DFT results

| Formula | Space group | Method | ρ [g/cc] | E_hull (compound itself excluded from the hull) [meV/atom] | Cohesive energy [eV per atom] | DOS at EF [per eV per atom] |
|---|---|---|---|---|---|---|
| GdUO4 | I4_1/amd | PBE | 9.71 | 29 | 7.13 | 1.05 |